DFT-PBE run on AsBi3Zr5 (P63/mcm, #193) finished: E_f = -0.57 eV/atom
PET-OMAD-S+D3(BJ) (machine-learned potential) run on Ga2In2SSe3 (R3m, #160) finished: E_f = -0.48 eV/atom
DFT-PBEsol run on HgPbSTe (P4/mmm, #123) finished: E_f = -0.24 eV/atom
DFT (LDA) run on Al2AsP (P3m1) finished: E_f = -0.55 eV/atom